Crystal  Case  Method  Remark  Result
Sn at the coincidence interface of Mo(110) with Ru(0001)  substituting on the most open Mo site, one solute atom per 1.05 nm², matched at 15:16 surface cells, rotated by 24.7°, Ru strained by 3% and 0.9%  DFT (r2SCAN)  not checked against measurements; an idealized interface, with no sites tried inside the Ru  segregation energy from substitutional solution in bulk molybdenum (negative when the solute is bound) -0.40 eV
α-cristobalite SiO2(101) slab bearing 4.9 single silanols (≡Si-OH) per square nanometer of surface  band of the Si-O stretch of OH bonded to Si (mixed with the motion of the slab's own bonds; the higher in wavenumber of 2 such; 2 modes per cell) at the reacting site before the step O-HfCl3* + glycol → O-HfCl2(OCH2CH2OH)* + HCl (earlier: HfCl4 binds at O-H and loses Cl as HCl), 1.6 nm² surface cell  DFT (PBEsol)  -  avg. bond length (stretching bonds) 1.624 Å